crystal	system	functional	remark	initial-state chemical shift of the In 1s binding energy from its mean in the defect-free film [eV]	In 1s binding energy shift in the initial-state approximation, relative to the same atom without the defect [eV]
amorphous InGaZnO<sub>4</sub>	In atom (bonded to 5 O; 3.89 Å from the defect) at an O vacancy holding one H (charge -1; as H on metal; the missing O was bonded to 1 In, 1 Ga and 1 Zn; nearest metals In at 1.6 Å, Ga at 1.7 Å, Zn at 2.5 Å, Zn at 2.7 Å and Ga at 3.7 Å)	r2SCAN meta-GGA	not checked against measurements; a learned potential made the glass; metals trap two of the electrons, and in HSE06 such forms are almost never as stable as charge +1; without the cell's charged background, about 0.2 eV higher per unit of positive charge; with the core hole its sign may differ	0.23	-0.16